Computed values

According to r2SCAN, with independent particles, Hf2GeN [P6_3/mmc] has a film extinction coefficient at 365 nm of 2.96 and a n_film(365 nm) of 2.30.
At the r2SCAN, with independent particles level, BaRh2Ge2 [I4/mmm] shows a film extinction coefficient at 365 nm of 2.35 and a n_film(365 nm) of 2.05.
At the r2SCAN+rVV10, with independent particles level, HfPd15Sn4 [P4/mmm] shows a film extinction coefficient at 365 nm of 2.83 and a n_film(365 nm) of 1.89.
At the r2SCAN+rVV10 with the gap of HSE06, with independent particles level, YWB4 [Pbam] shows a film extinction coefficient at 365 nm of 2.50 and a n_film(365 nm) of 3.00.